According to r2SCAN+rVV10, the reaction Al-O-H* + TiCl4 → Al-O-TiCl3* + HCl (next cycle's ligand exchange; following O-H* + AlMe3 → O-AlMe2* + CH4 and then O-AlMe2* + H2O → O-AlMe(OH)* + CH4 and then O-AlMe(OH)* + H2O → O-Al(OH)2* + CH4; the grafted Al is bonded to one O and one OH of the surface) on α-cristobalite SiO2(101) slab with 4.9 single Si–OH groups per square nanometer of surface (1.63 nm² cell) (remark: the starting surface has a lower form) has a d_Ti–O (newly formed bond, final state) of 1.72 angstrom.
At the PBEsol ΔSCF on r2SCAN+rVV10 geometries level, an F atom (bonded to Cl; F-Cl 1.66 Å) of intact adsorbed ClF3 on fluorinated m-HfO2(001) with 7.6 bridging F/nm² (coverage 0.95 per nm²) (remark: its lab check passed, but had no case like this; one of several forms of this termination; the surface is metastable, as it has a lower form; at best metastable, as a reacted form is lower; less sure, as electrons probably drifted into a level that the hole pulls down) shows a F 1s BE (vs. E_vac of the adsorbate-free surface, one-point calibration to experiment) of 692.68 eV.